With HSE06 on r2SCAN geometries, we obtain for SiGe (F-43m) with 6.25% of the Ge atoms replaced by V (1.5×10²¹ cm⁻³) (chemically ordered alloy, periodic neutral impurities, r2SCAN lattice of the undoped host, spin-orbit coupling neglected) (remark: not checked against measurements; unreliable, as the coarse k-mesh may polarize the carriers falsely; its carriers are neither clearly free nor bound) a spin splitting at the bottom of the conduction band (E_minority − E_majority) of -0.070 eV.